At the HISS level, the Cᵢ defect in 3C-SiC [F4̄3m, no. 216] (net spin moment: 1 μB for charge +1, 2 μB for charge 0) (remark: the spin is unsure) shows a generalized coordinate change ΔQ, charge states +1/0 of 1.00 amu^½ Å and a peak atomic displacement for the +1/0 charge-state pair of 0.07 angstrom.
At the DFT-r2SCAN level, the palladium silicide PdSi [Pnma, no. 62] (MnP structure with b < a < c, sheared on the (001) plane in the [010] direction, remaining stresses relaxed to zero) (remark: the structure may change to another form before the highest stress) shows a true shear stress τ at γ = 11.4% of 7.09 GPa, a true shear stress τ at γ = 12.2% of 7.05 GPa and a true shear stress τ at γ = 14% of 7.21 GPa.
According to rev-vdW-DF2 on r²SCAN+rVV10 geometries, one NH3 molecule in GeS₂ glass (lowest-energy site in one cell, centered 2.07 Å from the nearest atom of the pristine glass, shortest contact N–Ge 1.98 Å) (remark: not checked against measurements; a learned potential made the glass; bonds of the glass change) has a solution energy (relative to the free gas, negative if bound) of -1.13 eV.
According to LAK on r²SCAN geometries, a Ga atom (with a share of the trapped electrons; neighbours O at 1.82, 1.88 and 1.94 Å; nearest metal Ga at 2.48 Å; 1.45 Å from the defect) at an O vacancy (charge 0; the missing O was bonded to 3 Ga; nearest metals Ga at 1.5 Å, Ga at 1.5 Å, Ga at 3.4 Å, Ga at 3.7 Å and Ga at 3.7 Å) in amorphous ternary oxide containing indium and gallium in a mole ratio of 1 to 5 (remark: such values missed their lab check; a learned potential made the glass; includes a lasting rearrangement of the glass) has a ⁷¹Ga quadrupolar coupling constant C_Q of 24.2 MHz and a ηQ of 0.28.